Computed values

O vacancy near an interface of the Hf$_{0.5}$Zr$_{0.5}$O$_{2}$/SiO$_{2}$/Si(001) stack, 3.7 Å into the amorphous Hf0.5Zr0.5O2 from interface 3, the second interface of SiO2 with Hf0.5Zr0.5O2, at a site bonded to 2 Hf + 1 Zr by DFT-HSE06 (remark: one site in one model; not converged with the cell's size; a lower structure may be missing; this method missed its lab check) -> effective correlation energy U_eff at charge state +1 -0.17 eV
copper (110) surface, bare before adsorption, with 5.6 × 10¹⁴ Cl atoms/cm² adsorbed, reaction 1/2 Cl2(g) → Cl(surface), 0.72 nm² slab cell by r²SCAN+rVV10 (remark: this method missed its lab check) -> ΔE$_{r}$ averaged over coverage from 0 to this value -2.57 eV, average reaction energy from 2.8 per nm² to this coverage -2.59 eV
a-Al$_{2}$O$_{3}$ between two TiN(001) contacts (5.2 extra O/nm²), Ti atom (bonded to 1 O at 1.90 Å and 6 N at 2.10 to 2.35 Å; bonded to the added O; 4.3 Å into the electrode from the electrode's outer plane) at interstitial O (3.2 Å into the electrode from the electrode's outer plane) in a stack by r²SCAN ΔSCF (remark: atoms' shifts narrowly missed their lab check; one small model of the interface; the stack has a lower, rebuilt form) -> XPS binding energy of Ti 2p3/2 with respect to the Fermi level, calibrated to a single experimental line 455.32 eV, Ti 2p XPS chemical shift from the mean line of the electrode interior in the defect-free stack 0.29 eV
amorphous In-Ga-Zn-O (In:Ga:Zn = 3:1:2), In atom (bonded to 5 O at 2.04 to 2.35 Å), melt-quench model no. 4, without defects by LAK on r²SCAN geometries (remark: such values missed their lab check, which had only other elements; a learned potential made the glass) -> ¹¹⁵In C_Q 400 MHz
β-Si3N4(0001) with 6.0 NH2 and 6.0 NH per nm², etch step (*N)2(*NH)SiH + HF(g) + H2O(g) → (*N)2SiHF···*NH2 + H2O(g) (HF adding across the Si-N back bond (to *NH), with H2O as the proton's relay), 1.50 nm² cell by r²SCAN+rVV10 -> final-state length of the newly formed Si–F bond 1.72 Å, final-state length of the newly formed N–H bond 1.05 Å
polar orthorhombic (Pca21) HfO$_{2}$ with Gd on 6.25% of the cation sites and compensating vacancies on 1.56% of the O sites, film orientation (001), +3% biaxial strain, Hf$_{30}$Gd$_{2}$O$_{63}$ simulation cell, one quasi-random structure by r²SCAN+rVV10 (remark: not checked against measurements) -> a lattice parameter 5.408 Å, b-axis length 5.187 Å, c-axis lattice parameter 4.997 Å
bare germanium (100) with p(2×2) dimer buckling, one impact of a neutral 25 eV Ar atom, incident along the normal, on a line that passes 0.78 Å from Ge 3.0 Å below the top and 1.28 Å from Ge 4.4 Å below the top, slab at 0 K, depths below the host's highest atom, negative above it by r²SCAN molecular dynamics (remark: one trajectory, not a mean) -> depth of the incident particle at 39.1 fs 1.59 Å, depth of the incident particle at 40.9 fs 1.70 Å, depth of the incident particle at 58.5 fs 2.16 Å, depth of the incident particle at 102.2 fs 0.85 Å, depth of the incident particle at 138.3 fs -0.93 Å, depth of the incident particle at 161.5 fs -2.12 Å
low-density amorphous InGaZnO$_{4}$ (4.75 g/cm³), Zn atom (bonded to 4 O; 2.61 Å from the defect) at interstitial H (charge +1; as a hydroxyl; nearest metals Zn at 2.5 Å, In at 2.6 Å, Ga at 2.6 Å, Zn at 2.6 Å and Zn at 2.8 Å) by HSE06 on r²SCAN geometries (remark: such values missed their lab check; a learned potential made the glass; includes a lasting rearrangement of the glass) -> C_Q (e²qQ/h) of ⁶⁷Zn 23.9 MHz
non-crystalline silicon oxycarbide containing 9 atom % C but no H (simulation cell Si$_{42}$C$_{10}$O$_{64}$), reaction Si-O + NH3 → Si-NH2 + H-O of one molecule with one Si-O bond, product structure from scission of a representative 1.61 Å bond in a 122° Si–O–Si bridge, target Si originally bound to 4 O, departing O to 2 Si by r²SCAN+rVV10 (remark: the glass is a bond-switching model; other bonds change too) -> distance between the attacked Si and the leaving O 2.80 Å, internuclear distance r between the attacked silicon and the nitrogen of the attacking molecule 1.64 Å, N(molecule)–H(transferred) distance 2.70 Å, distance d(O–H) between the leaving and transferred atoms 0.97 Å
CH$_{3}$CHCHC(CH$_{3}$)O/CoSi(100) with mixed Co/Si termination by rev-vdW-DF2 (remark: this method missed its lab check on binding energies) -> harmonic free energy of adsorption at 10 Pa and 200 °C -0.72 eV, harmonic free energy of adsorption at 10 Pa and 300 °C -0.41 eV, harmonic free energy of adsorption at 10 Pa and 400 °C -0.11 eV
cleavage of the Ge–Si bond by aqueous F⁻ in the GeH$_{3}$-SiH$_{3}$ cluster model of SiGe, reactants plus 3 explicit H2O, etchant conc. 1 M, direct non-adduct route by ωB97M-V/C-PCM//B3LYP-D4 (remark: this method missed its lab check; no saddle was found, so a constrained structure stands in for it; in ωB97M-V/SMD it lies below a neighboring minimum, so is no barrier from that side) -> Gibbs energy at 25 °C of transition state 1 (Ge–F formation with Ge–Si scission) with respect to the infinitely separated reactants 154.7 kJ mol⁻¹, free energy of the second transition state (formation of the Ge–O bond) relative to the isolated reactants at 25 °C 159.3 kJ mol⁻¹
amorphous In-Ga-Zn-O (In:Ga:Zn = 2:1:2), O atom (bonded to 3 In and 1 Zn; 2.64 Å from the defect) at an O vacancy holding one H (charge +1; as H on metal; the missing O was bonded to 3 In and 1 Ga; nearest metals Ga at 1.8 Å, In at 2.4 Å, In at 2.5 Å, In at 2.5 Å and Ga at 3.6 Å) by DFT-r2SCAN (remark: such values missed their lab check; a learned potential made the glass) -> ¹⁷O C_Q -1.84 MHz, quadrupole asymmetry parameter η 0.63
antiparallel bilayer HfS$_{2}$ with AbC AcB stacking, out-of-plane pressure of 8 GPa, stacking labeled bottom to top, anions in uppercase by HSE06-D3(BJ) on r²SCAN+rVV10 geometries (remark: not checked against measurements) -> potential step ΔV (upper minus lower vacuum) -10.3 mV
amorphous Si2N2O, reaction Si-N + H2O → Si-OH + H-N of one molecule with one Si-N bond, at one 1.87 Å bond picked for a low product, with the attacked Si bonded to 1 O and 3 N, and the leaving N to 3 Si at angles of 89° and 153° to the bond by PBE0-D3(BJ) on r²SCAN+rVV10 geometries (remark: the same calculation in r2SCAN+rVV10 missed its lab check on reaction energies; a learned potential made the glass) -> energy of reaction from the separated gas molecule and glass, negative when energetically favored -1.98 eV
amorphous In-Ga-Zn oxide (In:Ga:Zn = 3:1:1), Ga atom (bonded to 4 O; 3.14 Å from the defect) at an O vacancy holding one H (charge +1; as H on metal; the missing O was bonded to 2 In and 2 Zn; nearest metals Zn at 1.8 Å, In at 2.2 Å, Zn at 2.6 Å, In at 3.1 Å and Ga at 3.1 Å) by DFT-r2SCAN (remark: such values missed their lab check; a learned potential made the glass) -> C_Q(⁷¹Ga) 8.8 MHz, quadrupole asymmetry parameter η 0.35
e + Sn(OH)$_{4}$ → OH + Sn(OH)$_{3}$+ + 2e (dissociative ionization, gas phase) by B2GP-PLYP-D3(BJ)//ωB97X-D3(BJ) (remark: not checked against measurements) -> thermochemical threshold at 0 K 11.78 eV